crystal & space group & system & functional & remark & result \\
\hline
dissociation of adsorbed SiH2Cl2 into adsorbed SiH2Cl and adsorbed Cl on the Si-terminated (011) surface of IrSi (b < a < c setting) precovered with 5.1 F per nm² & - & lateral cell area: 1.57 nm² & optB88-vdW//rev-vdW-DF2 & the same calculation in rev-vdW-DF2 missed its lab check on clean surfaces' barriers; only an estimate, as no saddle converged; the clean surface's value is doubtful; it binds differently on the clean surface & change in apparent activation energy relative to the clean surface, both measured from the gas phase 0.58 eV \\
Ni2Al3 & P-3m1 & - & r2SCAN & not checked against measurements & bulk ballistic conductance per unit area along [0001] at 300 K 0.427 ×10¹⁵ S/m² \\
single Ni adatom on a suspended As monolayer with the buckled hexagonal structure & - & - & HSE06 & not checked against measurements & binding energy of the free neutral atom to the sheet (positive if bound) 2.14 eV \\
beta-Si3N4 & - & O_i–O_i center, N↑ − N↓ equivalent to 1 μB at q = -1 and 0 μB at q = -2 & DD-r2SCAN & such values missed their lab check & ΔE_rel at q = -1, initial geometry q = -2 1.68 eV; S (q = -1, from the q = -2 geometry) 39; effective vibrational energy ħΩ of the charge -1 state along the -1/-2 configuration coordinate 39 meV; ΔE_rel at q = -2, initial geometry q = -1 1.57 eV; S (q = -2, from the q = -1 geometry) 34; effective vibrational energy ħΩ of the charge -2 state along the -1/-2 configuration coordinate 42 meV \\
CH2CH at Al-terminated ZrAl3(110) (D0₂₃ phase) & - & - & rev-vdW-DF2 & - & smallest bond length between C of the adsorbate and Al of the surface 2.02 angstrom; d_max(C-H) within the adsorbate 1.10 angstrom; C–C bond length in the adsorbate 1.39 angstrom \\
Rh(111) (clean surface) & - & ordered monolayer of the carboxylic acid C9H18O2 (R-COOH → RCOO* + ½ H2, R = octyl), 2-molecule cell, 4.6 molecules/nm² & BEEF-vdW on rev-vdW-DF2 geometries & not checked against measurements & reaction energy per molecule relative to the uncoated surface and gas-phase molecules (negative = favorable) -0.97 eV; φ (uncoated substrate) 5.36 eV \\
the reaction RhCl(CO)2* → RhCl(CO)* + CO* on Al/Rh-terminated RhAl(110) precovered with 15.8 Al per nm² & - & 1.01 nm² cell & optB88-vdW//rev-vdW-DF2 & the same calculation in rev-vdW-DF2 missed its lab check on clean surfaces' barriers; the barrier may be far too high, as the path may not begin at the reactant's lowest pose; the saddle has no imaginary mode on a rigid slab; the surface itself rearranges; the clean surface's value is doubtful & change in apparent activation energy relative to the clean surface, both measured from the gas phase -0.61 eV \\
CH3CH2CH2C* → CH3CH2CHC* + H*, Al/Cu-terminated θ-CuAl2(101) & - & - & optB88-vdW//rev-vdW-DF2 & not checked against measurements & ΔrE for separately adsorbed species -0.02 eV \\
amorphous In-Ga-Zn-O (In:Ga:Zn = 1:2:1) & - & O atom (bonded to 1 Ga and 3 Zn; to 1 Ga and 2 Zn without the defect; 3.02 Å from the defect) at interstitial H (charge -1; as a hydroxyl; nearest metals Zn at 2.3 Å, Zn at 2.4 Å, Zn at 2.6 Å, Ga at 2.8 Å and Ga at 3.5 Å) & LAK on r2SCAN geometries & such values missed their lab check; a learned potential made the glass; metals trap two of the electrons, and in HSE06 such forms are almost never as stable as charge +1; includes a lasting rearrangement of the glass & NQCC C_Q for ¹⁷O 2.69 MHz \\
BiSbTe3 & P2/m & point defect Ag_Bi, alloy with ordered site occupancies & HSE06 + a hydrogenic model with r2SCAN's band mass & an unsure finite-size correction; spin-orbit coupling matters here, and is left out; less sure for a partly filled d or f shell; this method missed its lab check & acceptor ionization energy (0/-) 0.00 eV; Ec − ε(0/-) 0.63 eV; ε(-/2-) − Ev 0.00 eV; Ec − ε(-/2-) 0.63 eV \\
alpha-Al2O3 & R-3c & interstitial Ni, charge +1, spin 1/2, about Ci symmetry, nucleus: Al with 6 O at 1.84 to 1.97 Å, 3.67 Å from the atom with the most spin, mean of 2 alike & HSE06 & the isotropic part lacks core polarization & smallest-magnitude principal component of A(²⁷Al) 2.39 MHz; intermediate-magnitude principal value of the ²⁷Al hyperfine tensor 2.62 MHz; principal ²⁷Al hyperfine coupling of largest magnitude 4.28 MHz \\
amorphous Na2Si2O5 & - & reaction Na-O + HF → Na-F + H-O of one molecule with one Na-O bond, at one 2.39 Å bond picked as typical, with the attacked Na bonded to 4 O, and the leaving O to 1 Si and 5 Na at angles of 80°, 81°, 105°, 117° and 155° to the bond & PBE0-D3(BJ) on r2SCAN+rVV10 geometries & a learned potential made the glass; the molecule falls apart with no barrier & calculated Eg (supercell, Γ, product state) 6.09 eV \\
monoclinic HfO2 & - & C_O–Sr_Hf center, charge -2, on the O site with 3 Hf at 2.04 to 2.14 Å, atom: Sr with 6 O at 2.28 to 2.65 Å and 1 C at 2.63 Å, part of the defect & r2SCAN ΔSCF & such values missed their lab check, which had only other elements & Sr 3d core-level shift with respect to Sr_Hf in the -2 charge state 0.82 eV; initial-state term of ΔEB(Sr 3d) (reference: Sr on the Hf site, defect charge -2) 0.89 eV; final-state relaxation contribution to the Sr 3d BE shift (reference: Sr on the Hf sublattice at charge -2) -0.07 eV \\
non-crystalline In-Ga oxide of metal composition In:Ga = 1:5 & - & O atom (bonded to 3 Ga; 2.82 Å from the defect) at interstitial H (charge -1; as a hydroxyl; nearest metals Ga at 2.5 Å, Ga at 2.5 Å, Ga at 2.6 Å, Ga at 2.6 Å and Ga at 2.9 Å) & r2SCAN & such values missed their lab check; a learned potential made the glass; metals trap two of the electrons, and in HSE06 such forms are almost never as stable as charge +1; includes a lasting rearrangement of the glass & NQCC C_Q for ¹⁷O 5.61 MHz; quadrupolar asymmetry parameter ηQ 0.47 \\
one boron atom introduced into the amorphous TaN structure & - & one model cell, saddle point controlling the easiest unbounded migration path, neighbouring N (1.39 Å) and Ta (2.13, 2.33, 2.36 Å), no ZPE & r2SCAN & not checked against measurements; the glass itself settled at a site, which makes this unsure; a most stable site has a host atom moved to another place, and a lower one may have been missed; for H in metallic glasses such barriers are mostly above the measured ones; a learned potential made the glass & Ea,diff 3.54 eV \\
amorphous In-Ga-Zn-O (In:Ga:Zn = 3:1:2) & - & O atom (bonded to 3 Ga; 2.86 Å from the defect) at interstitial H (charge -1; as a hydroxyl; nearest metals Ga at 2.3 Å, Zn at 2.6 Å, In at 2.7 Å, Ga at 2.8 Å and In at 2.8 Å) & HSE06 on r2SCAN geometries & such values missed their lab check; a learned potential made the glass; it may ionize in a larger cell; metals trap two of the electrons, and in HSE06 such forms are almost never as stable as charge +1 & NQCC C_Q for ¹⁷O 6.74 MHz \\
Ge3≡Ge• dangling bond near the HfO2/Ge(001) interface & - & 0.7 Å into the Ge from interface 2, the lower (001) face of Ge against HfO2, total charge 0, reaction: Ge-H → bare Ge + H in a nearby bond & r2SCAN + transition-state theory with a kT/h prefactor & one path at one site in one model; not checked against measurements & base-10 logarithm of the zero-point-corrected forward rate in s⁻¹ at 125 °C -8.8; base-10 logarithm of the zero-point-corrected forward rate in s⁻¹ at 400 °C 0.3; base-10 logarithm of the reverse rate constant (s⁻¹) including zero-point energy at 125 °C 7.1; base-10 logarithm of the reverse rate constant (s⁻¹) including zero-point energy at 400 °C 9.7 \\
C & Fd-3m & Ge on C's site next to Mg on C's site, charge -1, spin 1/2, about Cs symmetry, nucleus: C with 4 C at 1.49 to 1.58 Å, 2.24 Å from the atom with the most spin, mean of 2 alike & PBEsol on HSE06 geometries & - & ¹³C isotropic hyperfine parameter a_iso 35.1 MHz; ¹³C anisotropic hyperfine parameter b (A∥ = a + 2b) 1.36 MHz; ∫(ρ↑ − ρ↓) dV over the atom's Voronoi cell 0.018 electrons \\
zinc-blende Si0.5Ge0.5 & - & C_Si–H_i center, alloy with ordered site occupancy, spin-only moment 0 μ_B at charge state +1, 1 μ_B at charge state 0 & HSE06 & the same atoms are lower as another defect; such values missed their lab check & ΔE_rel at q = +1, initial geometry q = 0 0.12 eV; S (q = +1, from the q = 0 geometry) 6.3; effective vibrational energy ħΩ of the charge +1 state along the +1/0 configuration coordinate 20 meV; ΔE_rel at q = 0, initial geometry q = +1 0.09 eV; S (q = 0, from the q = +1 geometry) 5.4; effective vibrational energy ħΩ of the charge 0 state along the +1/0 configuration coordinate 18 meV \\
amorphous Ga2O3 (a-Ga2O3) & - & Ga atom (with a share of the trapped electrons; neighbours O at 1.95, 1.97, 1.99 and 2.04 Å; nearest metal Ga at 2.44 Å; 2.59 Å from the defect) at interstitial H (charge -1; as a hydroxyl; nearest metals Ga at 2.4 Å, Ga at 2.6 Å, Ga at 3.0 Å, Ga at 3.4 Å and Ga at 3.4 Å) & HSE06 ΔSCF on r2SCAN geometries & not checked against measurements; a learned potential made the glass; metals trap two of the electrons; includes a lasting rearrangement of the glass; without the cell's charged background, about 0.2 eV higher per unit of positive charge & Ga 2p BE shift vs. mean Ga BE of the defect-free film -0.31 eV \\
Nb2N & P-31m & vacancy-mediated migration of Pt, substituting for Nb, as a complex with a vacant Nb site & PBEsol on r2SCAN geometries & the same calculation in r2SCAN missed its lab check & Ea for diffusion at constant cv 2.79 eV \\
decomposition of surface-bound O2 to 2 surface-bound oxygen atoms on the Ir(100) facet & - & - & optB88-vdW//rev-vdW-DF2 & the same calculation in rev-vdW-DF2 missed its lab check; it probably has a faster way to split & barrier height from the adsorbed reactant to the transition state 0.06 eV; ETS − E(gas-phase reactant) -1.96 eV \\
α-cristobalite SiO2(101) with 4.9 single silanols per nm² & - & those unreacted O-H bonds that were held in place (1 per cell) around the step O-H* + RuCpEt(CO)2 → O-Ru(C5H5)(CO)2* + C2H6, 1.6 nm² cell & finite-field PBEsol & not checked against measurements; the product may have lower forms; each bond is taken as a local mode & summed IR stretch intensity (after the step, E ⊥ surface) 1 km/mol \\
reaction CoCp(CO)2(g) + 6 H2O2(g) → Co(s) + 7 CO2(g) + 17/2 H2(g) & - & - & optB88-vdW//rev-vdW-DF2 & this method missed its lab check, putting depositions too far uphill & reaction energy (electronic) -16.83 eV; Gibbs free energy of reaction at 200 °C and 1 bar partial pressure of each gas -22.97 eV; Gibbs free energy of reaction at 300 °C and 1 bar partial pressure of each gas -23.93 eV; Gibbs free energy of reaction at 400 °C and 1 bar partial pressure of each gas -24.89 eV \\